Li4Ag2Te3 (P-3m1) by r2SCAN+D4 → bulk modulus 34 GPa
hexagonal Ti3Ru3SiP2 (P-62m) by r2SCAN+rVV10 → bulk modulus 234 GPa
rhombohedral CaCrTi(PO4)3 (R3c) by r2SCAN+U → bulk modulus 140 GPa
monoclinic Be2B2O5 (P21) by r2SCAN meta-GGA → bulk modulus 199 GPa
Ti2NbB6 (R-3m) by r2SCAN meta-GGA → bulk modulus 274 GPa
monoclinic Cs2SrSnO3 (P21/m) by r2SCAN meta-GGA → bulk modulus 28 GPa
orthorhombic Li3UO3N (Imm2) by r2SCAN meta-GGA → bulk modulus 90 GPa
MgAg6Cd (Fm-3m) by r2SCAN meta-GGA → bulk modulus 92 GPa
Nb2CN (P63/mmc) by r2SCAN meta-GGA → bulk modulus 305 GPa
trigonal CaTiCl6 (P321) by r2SCAN+U+rVV10 → bulk modulus 24 GPa
Cd2Zn3InGa4As5S5 (Pm) by r2SCAN meta-GGA → bulk modulus 68 GPa
orthorhombic Bi2SeS2 (Pnma) by r2SCAN+rVV10 → bulk modulus 30 GPa
V2NH (R-3m) by r2SCAN meta-GGA → bulk modulus 272 GPa
Hf2Mo3Si (P63/mmc) by r2SCAN meta-GGA → bulk modulus 193 GPa
TiNb2Se (P4/nmm) by r2SCAN meta-GGA → bulk modulus 61 GPa
SrMg2Ag4 (I4/mmm) by r2SCAN meta-GGA → bulk modulus 57 GPa
trigonal Ta3B2S3 (P3m1) by r2SCAN meta-GGA → bulk modulus 63 GPa
CrThAsO6 (P-31c) by r2SCAN+U → bulk modulus 196 GPa
cubic Ta4Os2C (Fd-3m) by r2SCAN meta-GGA → bulk modulus 292 GPa
tetragonal Cu6Zn6Al (I4/mmm) by r2SCAN meta-GGA → bulk modulus 131 GPa
tetragonal K3Cu2MgF9 (P4/nbm) by r2SCAN meta-GGA → bulk modulus 71 GPa
monoclinic Pb4Sn2SbAsO13 (C2) by r2SCAN meta-GGA → bulk modulus 144 GPa
cubic MgTiRuSi (F-43m) by r2SCAN meta-GGA → bulk modulus 169 GPa
tetragonal La2NiSe2S2 (I4/mmm) by r2SCAN meta-GGA → bulk modulus 78 GPa